First-principles data

1. tetragonal YMn2Al2C in P4/mmm, #123: r2SCAN meta-GGA permittivity at 633 nm (ε1) -2.0, permittivity at 633 nm (ε2) 19